{"compound": "wurtzite GaN", "space_group": "P63mc", "system": "Fe on Ga's site next to Mg on Ga's site, charge -1, spin 5/2, about Cs symmetry, nucleus: Ga with 4 N at 1.91 to 1.96 Å, 3.21 Å from the atom with the most spin, mean of 2 alike", "method": "PBEsol on HSE06 geometries", "⁶⁹Ga quadrupolar coupling constant CQ [MHz]": -10.7, "atomic spin population (Voronoi partitioning) [electrons]": 0.013}
{"compound": "monoclinic Ga₂O₃", "system": "Re incorporated on the Ga sublattice (ReGa), charge +1, spin 3/2, on the Ga site with 6 O at a mean 2.00 Å, about Cs symmetry, nucleus: Ga with 4 O at 1.82 to 1.85 Å, 3.39 Å from the atom with the most spin, mean of 2 alike", "method": "HSE06 hybrid DFT", "⁶⁹Ga quadrupolar coupling constant CQ [MHz]": -20.7, "EFG asymmetry parameter η": 0.75, "atomic spin population (Voronoi partitioning) [electrons]": 0.005, "l = 0 projected spin population in the atom's PAW sphere [electrons]": 0.002, "site-projected net spin of p character (PAW sphere) [electrons]": 0.003, "d-orbital spin population in the atom's PAW sphere [electrons]": 0.002}